Computed values

Task: estimate the PET-MAD-S 1.6 (machine-learned potential) result for a neutral Cu vacancy in KCuF3 (Pm-3m) (40-atom cell, from the pure elements).
Answer: formation enthalpy 1.92 eV

Task: estimate the GGA-PBEsol result for neutral oxygen in an interstitial position (O_i) in Mg6CrS8 (Fm-3m) (30-atom supercell, elemental reference states).
Answer: formation enthalpy -1.15 eV

Task: estimate the BEEF-vdW result for a neutral phosphorus-on-arsenic antisite (P_As) (site 2 of 3) in Nb3As2P (Imm2) (36-atom supercell, elemental reference states) (remark: doubtful: it includes the strain energy of another functional's geometry).
Answer: formation enthalpy -0.65 eV

Q: What does r2SCAN+rVV10 give for a neutral Se vacancy (site 1 of 5) in Zn8SSe7 (P1) (32-atom cell, from the pure elements)?
A: The formation enthalpy is 3.86 eV.

Q: What does GGA-PBEsol give for a neutral nitrogen-site vacancy (V_N) (next to 4 Cr, 1 Mo and 1 Ta) in TaMo2CrN2 (P4mm) (24-atom supercell, elemental reference states)?
A: The formation enthalpy is 2.27 eV.

Task: estimate the GGA-PBEsol result for a neutral zirconium-site vacancy (V_Zr) (14-fold site) in Zr3InC (C2/m) (30-atom supercell, elemental reference states).
Answer: formation enthalpy 2.66 eV

Q: What does GGA-PBEsol give for a neutral Cu interstitial in InGa5Al2N8 (P3m1) (48-atom cell, from the pure elements)?
A: The formation enthalpy is 4.03 eV.

Q: What does r²SCAN give for a neutral molybdenum-on-hafnium antisite (Mo_Hf) in Hf2Mo4CN5 (C2) (36-atom supercell, elemental reference states) (remark: doubtful)?
A: The formation enthalpy is 1.67 eV.

Q: What does DFT-LDA give for a neutral Pd vacancy in 1T-PdSe2 (P-3m1) (27-atom cell, Se-rich) (remark: doubtful: it includes the strain energy of another functional's geometry)?
A: The formation enthalpy is 1.55 eV.

Task: estimate the GGA-PBEsol result for a neutral iodine-on-chlorine antisite (I_Cl) in Rb2ThCl2I4 (C2/m) (36-atom supercell, elemental reference states).
Answer: formation enthalpy 1.04 eV

Task: estimate the r2SCAN+SOC result for a neutral zirconium-site vacancy (V_Zr) (site 1 of 5) in HfZr12Al3 (P4/mmm) (32-atom supercell, elemental reference states).
Answer: formation enthalpy 2.62 eV

Q: What does r2SCAN+rVV10 give for a neutral nitrogen-site vacancy (V_N) in Ti2BN (Cmcm) (32-atom supercell, elemental reference states)?
A: The formation enthalpy is 3.96 eV.

Q: What does HSE give for neutral interstitial germanium (Ge_i) in CoNiGe4 (Fmmm) (24-atom supercell, elemental reference states) (remark: doubtful: it includes the strain energy of another functional's geometry)?
A: The formation enthalpy is 3.23 eV.

Task: estimate the MACE-MPA-0 (machine-learned potential) result for a neutral lanthanum-site vacancy (V_La) in LaInO3 (P2_1/m) (30-atom supercell, elemental reference states).
Answer: formation enthalpy 12.10 eV

Q: What does r²SCAN give for a neutral S-on-Ge antisite in CuCrGeS4 (C2/m) (28-atom cell, from the pure elements)?
A: The formation enthalpy is 2.56 eV.

Task: estimate the r²SCAN result for a neutral Ar interstitial in La3Ru2 (R-3c) (30-atom cell, La-rich) (remark: doubtful: the cells may differ in a second way, such as a distortion that only some of them made, so their differences needn't come from the stated change).
Answer: formation enthalpy 1.94 eV

Task: estimate the HSE result for a neutral palladium-site vacancy (V_Pd) in CePdSb2 (P4/nmm) (32-atom supercell, elemental reference states) (remark: doubtful: it includes the strain energy of another functional's geometry).
Answer: formation enthalpy 1.25 eV

Q: What does HSE give for neutral lithium in an interstitial position (Li_i) in LaZr2NbO8 (I-4) (24-atom supercell, elemental reference states) (remark: doubtful: it includes the strain energy of another functional's geometry)?
A: The formation enthalpy is 0.46 eV.

Q: What does r2SCAN+rVV10 give for a neutral sulfur-site vacancy (V_S) (site 3 of 4) in pseudo-hollandite TlCr5S8 (28-atom supercell, elemental reference states) (remark: not the ground state; doubtful: it includes the strain energy of another functional's geometry)?
A: The formation enthalpy is 3.06 eV.

Task: estimate the r2SCAN+rVV10 result for a neutral Ni interstitial in Y2Ni2Te (P-6m2) (35-atom cell, from the pure elements) (remark: doubtful: it includes the strain energy of another functional's geometry).
Answer: formation enthalpy 0.55 eV

Q: What does GGA-PBEsol give for a neutral iridium-site vacancy (V_Ir) in NbIrNi4 (F-43m) (24-atom supercell, elemental reference states)?
A: The formation enthalpy is 2.81 eV.

Task: estimate the DFT-LDA result for a neutral In vacancy (site 5 of 5) in In5Ga3Te4Se4 (Cm) (48-atom cell, from the pure elements) (remark: doubtful: it includes the strain energy of another functional's geometry).
Answer: formation enthalpy 3.24 eV

Task: estimate the GGA-PBEsol result for neutral oxygen in an interstitial position (O_i) in Sc4Ru3Si (P4/mmm) (32-atom supercell, elemental reference states).
Answer: formation enthalpy -3.33 eV

Q: What does GGA-PBEsol give for a neutral lead-site vacancy (V_Pb) (next to 6 Se) in Pb4SSe2Te (R3m) (32-atom supercell, elemental reference states)?
A: The formation enthalpy is 2.20 eV.